First-principles data

HSEsol predicts that antifluorite K2PtCl6 has a calculated minimum direct band gap of 3.23 eV, a calculated fundamental gap including spin–orbit effects of 3.10 eV, a density ρ of 3.50 g cm⁻³ and an E_compound − E_competing phases of -142 meV atom⁻¹. Measurements on it find a density of 3.499 g/cm³ (cubic, 297 K). HSE06 hybrid DFT predicts that Pr2O3 in R-3c, no. 167 (remark: 4f levels left out) has a calculated minimum direct band gap of 5.54 eV. r2SCAN meta-GGA gives Cs2AgFeF6 in Fm-3m, no. 225 a calculated minimum direct band gap of 1.76 eV. r²SCAN+U predicts that La2CrO2Br4 in P21, no. 4 has a net magnetization of 0.00 μB per atom. HSE06 hybrid DFT predicts that Th3C2S2 in R-3m, no. 166 has a calculated minimum direct band gap of 0.46 eV. r2SCAN meta-GGA predicts that K2PbCl6 in P21/c, no. 14 has a formation energy per atom of -1.54 eV/atom. r²SCAN+U predicts that Cr2F5 in Fmmm has a net magnetization of 0.00 μB per atom. r²SCAN+rVV10 gives GeNbO4 in I41/a, no. 88 a maximum local magnetic moment of 0.53 μ_B, a spontaneous magnetization of 0.00 T and an energy of the lowest non-ferromagnetic order relative to the ferromagnetic state of -1 meV per magnetic atom.